With transition-state theory with Eckart tunneling on ωB97M-V//ωB97X-D3(BJ), we obtain for the gas-phase oxidative addition CoH(PF3)3 + NH3 → CoH2(NH2)(PF3)3 (remark: this method missed its lab check on rates; a lower saddle may exist; needs a change of spin, so may be far slower; may be far slower at low pressure; the pair may be trapped as a complex; a path in another spin may be far faster) a log10 of the reaction probability per collision (100 °C, quintet path, high-pressure limit) of -52.1, a log10 of the reaction probability per collision (200 °C, quintet path, high-pressure limit) of -41.7, a log10 of the reaction probability per collision (300 °C, quintet path, high-pressure limit) of -34.9 and a log10 of the reaction probability per collision (400 °C, quintet path, high-pressure limit) of -30.1.
Calculations on the protonolysis reaction MoCl3F2(g) + HF(g) → MoCl2F3(g) + HCl(g) with transition-state theory with Eckart tunneling on ωB97M-V//ωB97X-D3(BJ) (remark: this method missed its lab check on rates; overstated, as the saddle lies below the reactants) yield a log10 of the reaction efficiency k/k_coll at 100 °C in the high-pressure limit of -3.3, a log10 of the reaction efficiency k/k_coll at 200 °C in the high-pressure limit of -3.5, a log10 of the reaction efficiency k/k_coll at 300 °C in the high-pressure limit of -3.6 and a log10 of the reaction efficiency k/k_coll at 400 °C in the high-pressure limit of -3.6.
With transition-state theory with Eckart tunneling on ωB97M-V//ωB97X-D3(BJ), we obtain for the addition reaction RuOF4 + HI → Ru(OH)F4I in the gas phase (remark: not checked against measurements; spin-contaminated; needs a change of spin, so may be far slower; may be far slower at low pressure; a path in another spin may be far faster) a common logarithm of the limiting high-pressure reaction probability per collision via the singlet route at 100 °C of -23.3, a common logarithm of the limiting high-pressure reaction probability per collision via the singlet route at 200 °C of -19.3, a common logarithm of the limiting high-pressure reaction probability per collision via the singlet route at 300 °C of -16.6 and a common logarithm of the limiting high-pressure reaction probability per collision via the singlet route at 400 °C of -14.6.
Calculations on the gas-phase reaction Nb((CH3)3CN)(N(CH3)2)3 + SiH2Cl2 ⟶ Nb(SiH2ClNC(CH3)3)(N(CH3)2)3Cl, an addition with transition-state theory with Eckart tunneling on ωB97M-V//ωB97X-D3(BJ) (remark: not checked against measurements; a far lower saddle may exist; overstated, as the saddle lies below the reactants; may be far slower at low pressure) yield a log10 of the reaction efficiency k/k_coll at 100 °C in the high-pressure limit of -6.3, a log10 of the reaction efficiency k/k_coll at 200 °C in the high-pressure limit of -6.4, a log10 of the reaction efficiency k/k_coll at 300 °C in the high-pressure limit of -6.4 and a log10 of the reaction efficiency k/k_coll at 400 °C in the high-pressure limit of -6.4.
Calculations on the protonolysis reaction Ta(OH)Cl4(g) + H2O(g) → Ta(OH)2Cl3(g) + HCl(g) with transition-state theory with Eckart tunneling on ωB97M-V//ωB97X-D3(BJ) (remark: this method missed its lab check on rates) yield a log10 of the reaction efficiency k/k_coll at 100 °C in the high-pressure limit of -4.9, a log10 of the reaction efficiency k/k_coll at 200 °C in the high-pressure limit of -4.8, a log10 of the reaction efficiency k/k_coll at 300 °C in the high-pressure limit of -4.7 and a log10 of the reaction efficiency k/k_coll at 400 °C in the high-pressure limit of -4.6.
With transition-state theory with Eckart tunneling on ωB97M-V//ωB97X-D3(BJ), we obtain for the vapor-phase oxidative addition (OA) step RuCl2(CO)2 + HI → RuHCl2I(CO)2 (remark: this method missed its lab check on rates; one step's saddle wasn't found in DFT; may be far slower at low pressure) a log10 of the reaction efficiency k/k_coll at 100 °C in the high-pressure limit of -10.8, a log10 of the reaction efficiency k/k_coll at 200 °C in the high-pressure limit of -9.3, a log10 of the reaction efficiency k/k_coll at 300 °C in the high-pressure limit of -8.3 and a log10 of the reaction efficiency k/k_coll at 400 °C in the high-pressure limit of -7.5.
With transition-state theory with Eckart tunneling on ωB97M-V//ωB97X-D3(BJ), we obtain for the gas-phase protolysis TaH3Cp2 + PH3 → TaH2(PH2)Cp2 + H2 (remark: this method missed its lab check on rates) a log10 of the reaction efficiency k/k_coll at 100 °C in the high-pressure limit of -28.8, a log10 of the reaction efficiency k/k_coll at 200 °C in the high-pressure limit of -23.5, a log10 of the reaction efficiency k/k_coll at 300 °C in the high-pressure limit of -20.0 and a log10 of the reaction efficiency k/k_coll at 400 °C in the high-pressure limit of -17.5.
With transition-state theory with Eckart tunneling on ωB97M-V//ωB97X-D3(BJ), we obtain for the gas-phase ligand exchange Pt(CH3)2(CO)2 + AlH3 → PtH(CH3)(CO)2 + AlH2(CH3) (remark: not checked against measurements; a lower saddle may exist; overstated, as the saddle lies below the reactants) a log10 of the reaction efficiency k/k_coll at 100 °C in the high-pressure limit of -0.8, a log10 of the reaction efficiency k/k_coll at 200 °C in the high-pressure limit of -1.6, a log10 of the reaction efficiency k/k_coll at 300 °C in the high-pressure limit of -2.1 and a log10 of the reaction efficiency k/k_coll at 400 °C in the high-pressure limit of -2.4.
With transition-state theory with Eckart tunneling on ωB97M-V//ωB97X-D3(BJ), we obtain for the gas-phase reaction Ru(dmpd)2 + C6H5OH → Ru(OC6H5)(dmpd) + Hdmpd (second reactant: a molecular model of a phenolic hydroxyl; surface modeled: an oxidised carbon mask, or a resist; Hdmpd: 2,4-dimethyl-1,3-pentadiene, dmpd: 2,4-dimethylpentadienyl) (remark: not checked against measurements; part of the path wasn't followed, so the barrier may be higher) a log10 of the reaction efficiency k/k_coll at 100 °C in the high-pressure limit of -15.3, a log10 of the reaction efficiency k/k_coll at 200 °C in the high-pressure limit of -13.4, a log10 of the reaction efficiency k/k_coll at 300 °C in the high-pressure limit of -12.2 and a log10 of the reaction efficiency k/k_coll at 400 °C in the high-pressure limit of -11.4.
With transition-state theory with Eckart tunneling on ωB97M-V//ωB97X-D3(BJ), we obtain for the gas-phase reaction Ta((CH3)3CN)(N(CH3)2)3 + BCl3 ⟶ Ta(BCl2NC(CH3)3)(N(CH3)2)3Cl, an addition (remark: not checked against measurements; a lower saddle may exist; overstated, as the saddle lies below the reactants; may be far slower at low pressure) a log10 of the reaction efficiency k/k_coll at 100 °C in the high-pressure limit of -4.9, a log10 of the reaction efficiency k/k_coll at 200 °C in the high-pressure limit of -5.2, a log10 of the reaction efficiency k/k_coll at 300 °C in the high-pressure limit of -5.3 and a log10 of the reaction efficiency k/k_coll at 400 °C in the high-pressure limit of -5.4.
Calculations on the gas-phase protolysis B(CH3)3 + CH3C(O)OH → B(CH3)2(OC(CH3)(O)) + CH4 with transition-state theory with Eckart tunneling on ωB97M-V//ωB97X-D3(BJ) (remark: this method missed its lab check on rates) yield a log10 of the reaction efficiency k/k_coll at 100 °C in the high-pressure limit of -10.6, a log10 of the reaction efficiency k/k_coll at 200 °C in the high-pressure limit of -9.8, a log10 of the reaction efficiency k/k_coll at 300 °C in the high-pressure limit of -9.1 and a log10 of the reaction efficiency k/k_coll at 400 °C in the high-pressure limit of -8.6.
With transition-state theory with Eckart tunneling on ωB97M-V//ωB97X-D3(BJ), we obtain for the vapor-phase oxidative addition (OA) step RuCl2(CO)2 + CH3OH → RuH(CH3O)Cl2(CO)2 (remark: this method missed its lab check on rates; may be far slower at low pressure; the pair may be trapped as a complex) a log10 of the reaction efficiency k/k_coll at 100 °C in the high-pressure limit of -23.0, a log10 of the reaction efficiency k/k_coll at 200 °C in the high-pressure limit of -19.3, a log10 of the reaction efficiency k/k_coll at 300 °C in the high-pressure limit of -16.8 and a log10 of the reaction efficiency k/k_coll at 400 °C in the high-pressure limit of -15.0.
Calculations on the protonolysis reaction WO(NH2)3F(g) + NH3(g) → WO(NH2)4(g) + HF(g) with transition-state theory with Eckart tunneling on ωB97M-V//ωB97X-D3(BJ) (remark: this method missed its lab check on rates) yield a log10 of the reaction efficiency k/k_coll at 100 °C in the high-pressure limit of -16.8, a log10 of the reaction efficiency k/k_coll at 200 °C in the high-pressure limit of -13.5, a log10 of the reaction efficiency k/k_coll at 300 °C in the high-pressure limit of -11.7 and a log10 of the reaction efficiency k/k_coll at 400 °C in the high-pressure limit of -10.5.
Calculations on the gas-phase ligand exchange TaH3Cp2 + Zn(C2H5)2 → TaH2(C2H5)Cp2 + ZnH(C2H5) with transition-state theory with Eckart tunneling on ωB97M-V//ωB97X-D3(BJ) (remark: not checked against measurements; part of the path wasn't followed, so the barrier may be higher) yield a log10 of the reaction efficiency k/k_coll at 100 °C in the high-pressure limit of -19.4, a log10 of the reaction efficiency k/k_coll at 200 °C in the high-pressure limit of -16.7, a log10 of the reaction efficiency k/k_coll at 300 °C in the high-pressure limit of -15.0 and a log10 of the reaction efficiency k/k_coll at 400 °C in the high-pressure limit of -13.8.
Calculations on the gas-phase formation of TiH2F2 and SiH3F from TiHF3 and SiH4 via ligand exchange with transition-state theory with Eckart tunneling on ωB97M-V//ωB97X-D3(BJ) (remark: not checked against measurements) yield a log10 of the reaction efficiency k/k_coll at 100 °C in the high-pressure limit of -16.3, a log10 of the reaction efficiency k/k_coll at 200 °C in the high-pressure limit of -13.7, a log10 of the reaction efficiency k/k_coll at 300 °C in the high-pressure limit of -11.9 and a log10 of the reaction efficiency k/k_coll at 400 °C in the high-pressure limit of -10.7.
With transition-state theory with Eckart tunneling on ωB97M-V//ωB97X-D3(BJ), we obtain for the gas-phase oxidative addition PtCl2(CO) + SiHCl3 → PtH(SiCl3)Cl2(CO) (remark: this method missed its lab check on rates; overstated, as the saddle lies below the reactants; may be far slower at low pressure; another path may be far faster) a log10 of the reaction efficiency k/k_coll at 100 °C in the high-pressure limit of -1.5, a log10 of the reaction efficiency k/k_coll at 200 °C in the high-pressure limit of -2.5, a log10 of the reaction efficiency k/k_coll at 300 °C in the high-pressure limit of -3.2 and a log10 of the reaction efficiency k/k_coll at 400 °C in the high-pressure limit of -3.6.
With transition-state theory with Eckart tunneling on ωB97M-V//ωB97X-D3(BJ), we obtain for the gas-phase protolysis SiCl(CH3)3 + PH3 → CH3SiCl(CH3)PH2 + CH4 (remark: this method missed its lab check on rates) a log10 of the reaction efficiency k/k_coll at 100 °C in the high-pressure limit of -43.2, a log10 of the reaction efficiency k/k_coll at 200 °C in the high-pressure limit of -35.0, a log10 of the reaction efficiency k/k_coll at 300 °C in the high-pressure limit of -29.7 and a log10 of the reaction efficiency k/k_coll at 400 °C in the high-pressure limit of -25.9.
Calculations on the reaction MoO2F2 + (CH3)3CNH2 → MoO2((CH3)3CNH)F + HF in the gas phase with transition-state theory with Eckart tunneling on ωB97M-V//ωB97X-D3(BJ) (remark: this method missed its lab check on rates) yield a log10 of the reaction efficiency k/k_coll at 100 °C in the high-pressure limit of -9.1, a log10 of the reaction efficiency k/k_coll at 200 °C in the high-pressure limit of -8.5, a log10 of the reaction efficiency k/k_coll at 300 °C in the high-pressure limit of -8.1 and a log10 of the reaction efficiency k/k_coll at 400 °C in the high-pressure limit of -7.8.
With transition-state theory with Eckart tunneling on ωB97M-V//ωB97X-D3(BJ), we obtain for the gas-phase reaction MoH2Cp2 + Si(CH3)(OSiH3)3 → MoH2(CH3)Cp + Si(OSiH3)3(cyclo[CHCHCHCHCH]) (second reactant: a molecular model of a methyl; surface modeled: a low-k organosilicate) (remark: not checked against measurements) a log10 of the reaction efficiency k/k_coll at 100 °C in the high-pressure limit of -53.5, a log10 of the reaction efficiency k/k_coll at 200 °C in the high-pressure limit of -43.7, a log10 of the reaction efficiency k/k_coll at 300 °C in the high-pressure limit of -37.3 and a log10 of the reaction efficiency k/k_coll at 400 °C in the high-pressure limit of -32.8.
With transition-state theory with Eckart tunneling on ωB97M-V//ωB97X-D3(BJ) (ωB97X-V for some structures), we obtain for the gas-phase protolysis WCl6 + CH3CH2OH → W(CH3CH2O)Cl5 + HCl (remark: this method missed its lab check on rates; part of the path wasn't followed, so the barrier may be higher) a log10 of the reaction efficiency k/k_coll at 100 °C in the high-pressure limit of -12.9, a log10 of the reaction efficiency k/k_coll at 200 °C in the high-pressure limit of -11.2, a log10 of the reaction efficiency k/k_coll at 300 °C in the high-pressure limit of -10.1 and a log10 of the reaction efficiency k/k_coll at 400 °C in the high-pressure limit of -9.3.
With transition-state theory with Eckart tunneling on ωB97M-V//ωB97X-D3(BJ), we obtain for the protonolysis reaction CrO2Cl2(g) + CH3OH(g) → CrO2(CH3O)Cl(g) + HCl(g) (remark: this method missed its lab check on rates) a log10 of the reaction efficiency k/k_coll at 100 °C in the high-pressure limit of -13.3, a log10 of the reaction efficiency k/k_coll at 200 °C in the high-pressure limit of -11.6, a log10 of the reaction efficiency k/k_coll at 300 °C in the high-pressure limit of -10.4 and a log10 of the reaction efficiency k/k_coll at 400 °C in the high-pressure limit of -9.6.
With transition-state theory with Eckart tunneling on ωB97M-V//ωB97X-D3(BJ), we obtain for the protonolysis reaction SiHCl3(g) + PH3(g) → PH2SiCl3(g) + H2(g) (remark: this method missed its lab check on rates) a log10 of the reaction efficiency k/k_coll at 100 °C in the high-pressure limit of -36.9, a log10 of the reaction efficiency k/k_coll at 200 °C in the high-pressure limit of -30.4, a log10 of the reaction efficiency k/k_coll at 300 °C in the high-pressure limit of -25.9 and a log10 of the reaction efficiency k/k_coll at 400 °C in the high-pressure limit of -22.6.
Calculations on the gas-phase reaction Rh(Me-amd)(CO)2 + N2H4 → Rh(Me-amd)(NH2)2(CO)2 (Me-amd: N,N'-dimethylacetamidinate) with transition-state theory with Eckart tunneling on ωB97M-V//ωB97X-D3(BJ) (remark: this method missed its lab check on rates; spin-contaminated; may be far slower at low pressure) yield a log10 of the reaction efficiency k/k_coll at 100 °C in the high-pressure limit of -35.9, a log10 of the reaction efficiency k/k_coll at 200 °C in the high-pressure limit of -29.5, a log10 of the reaction efficiency k/k_coll at 300 °C in the high-pressure limit of -25.3 and a log10 of the reaction efficiency k/k_coll at 400 °C in the high-pressure limit of -22.4.
Calculations on the gas-phase addition WOF4 + SiH3N(CH3)2 → W(N(CH3)2)(SiH3O)F4 with transition-state theory with Eckart tunneling on ωB97M-V//ωB97X-D3(BJ) (remark: not checked against measurements; may be far slower at low pressure) yield a log10 of the reaction efficiency k/k_coll at 100 °C in the high-pressure limit of -9.4, a log10 of the reaction efficiency k/k_coll at 200 °C in the high-pressure limit of -8.8, a log10 of the reaction efficiency k/k_coll at 300 °C in the high-pressure limit of -8.4 and a log10 of the reaction efficiency k/k_coll at 400 °C in the high-pressure limit of -8.2.
With transition-state theory with Eckart tunneling on ωB97M-V//ωB97X-D3(BJ), we obtain for the gas-phase ligand exchange MoO2I2 + Al(N(CH3)2)3 → MoO2(N(CH3)2)I + Al(N(CH3)2)2I (remark: not checked against measurements; overstated, as the saddle lies below the reactants; the pair may be trapped as a complex) a log10 of the reaction efficiency k/k_coll at 100 °C in the high-pressure limit of -1.1, a log10 of the reaction efficiency k/k_coll at 200 °C in the high-pressure limit of -2.4, a log10 of the reaction efficiency k/k_coll at 300 °C in the high-pressure limit of -3.3 and a log10 of the reaction efficiency k/k_coll at 400 °C in the high-pressure limit of -3.9.
Calculations on the gas-phase protolysis Ti(N(CH3)2)4 + H2O2 → Ti(N(CH3)2)3(OOH) + HN(CH3)2 with transition-state theory with Eckart tunneling on ωB97M-V//ωB97X-D3(BJ) (remark: this method missed its lab check on rates; part of the path wasn't followed, so the barrier may be higher; overstated, as the saddle lies below the reactants) yield a log10 of the reaction efficiency k/k_coll at 100 °C in the high-pressure limit of -3.5, a log10 of the reaction efficiency k/k_coll at 200 °C in the high-pressure limit of -4.0, a log10 of the reaction efficiency k/k_coll at 300 °C in the high-pressure limit of -4.3 and a log10 of the reaction efficiency k/k_coll at 400 °C in the high-pressure limit of -4.5.
With transition-state theory with Eckart tunneling on ωB97M-V//ωB97X-D3(BJ), we obtain for the protonolysis reaction SnCl2(g) + HI(g) → SnClI(g) + HCl(g) (remark: this method missed its lab check on rates; overstated, as the saddle lies below the reactants) a log10 of the reaction efficiency k/k_coll at 100 °C in the high-pressure limit of -3.4, a log10 of the reaction efficiency k/k_coll at 200 °C in the high-pressure limit of -3.5, a log10 of the reaction efficiency k/k_coll at 300 °C in the high-pressure limit of -3.5 and a log10 of the reaction efficiency k/k_coll at 400 °C in the high-pressure limit of -3.5.
With transition-state theory with Eckart tunneling on ωB97M-V//ωB97X-D3(BJ), we obtain for the protonolysis reaction GeH3F(g) + HF(g) → GeH2F2(g) + H2(g) (remark: this method missed its lab check on rates) a log10 of the reaction efficiency k/k_coll at 100 °C in the high-pressure limit of -20.9, a log10 of the reaction efficiency k/k_coll at 200 °C in the high-pressure limit of -17.2, a log10 of the reaction efficiency k/k_coll at 300 °C in the high-pressure limit of -14.8 and a log10 of the reaction efficiency k/k_coll at 400 °C in the high-pressure limit of -13.1.
With transition-state theory with Eckart tunneling on ωB97M-V//ωB97X-D3(BJ), we obtain for the gas-phase protolysis InCl3 + HBr → InBrCl2 + HCl (remark: this method missed its lab check on rates; overstated, as the saddle lies below the reactants) a log10 of the reaction efficiency k/k_coll at 100 °C in the high-pressure limit of -1.9, a log10 of the reaction efficiency k/k_coll at 200 °C in the high-pressure limit of -2.3, a log10 of the reaction efficiency k/k_coll at 300 °C in the high-pressure limit of -2.5 and a log10 of the reaction efficiency k/k_coll at 400 °C in the high-pressure limit of -2.7.
Calculations on the gas-phase conversion of SnCl2 to Sn(SiCl3)Cl via silylation by SiHCl3 with release of HCl with transition-state theory with Eckart tunneling on ωB97M-V//ωB97X-D3(BJ) (remark: not checked against measurements) yield a log10 of the reaction efficiency k/k_coll at 100 °C in the high-pressure limit of -24.7, a log10 of the reaction efficiency k/k_coll at 200 °C in the high-pressure limit of -20.6, a log10 of the reaction efficiency k/k_coll at 300 °C in the high-pressure limit of -17.9 and a log10 of the reaction efficiency k/k_coll at 400 °C in the high-pressure limit of -16.0.
Calculations on the gas-phase protolysis Pt(CH3)(cod)Cl + HCl → Pt(cod)Cl2 + CH4 (cod: 1,5-cyclooctadiene) with transition-state theory with Eckart tunneling on ωB97M-V//ωB97X-D3(BJ) (remark: this method missed its lab check on rates) yield a log10 of the reaction efficiency k/k_coll at 100 °C in the high-pressure limit of -16.5, a log10 of the reaction efficiency k/k_coll at 200 °C in the high-pressure limit of -14.1, a log10 of the reaction efficiency k/k_coll at 300 °C in the high-pressure limit of -12.4 and a log10 of the reaction efficiency k/k_coll at 400 °C in the high-pressure limit of -11.2.
With transition-state theory with Eckart tunneling on ωB97M-V//ωB97X-D3(BJ), we obtain for the gas-phase formation of NiClI and SiH2ClI from NiCl2 and SiH2I2 via ligand exchange (remark: not checked against measurements) a log10 of the reaction efficiency k/k_coll at 100 °C in the high-pressure limit of -6.0, a log10 of the reaction efficiency k/k_coll at 200 °C in the high-pressure limit of -5.7, a log10 of the reaction efficiency k/k_coll at 300 °C in the high-pressure limit of -5.5 and a log10 of the reaction efficiency k/k_coll at 400 °C in the high-pressure limit of -5.4.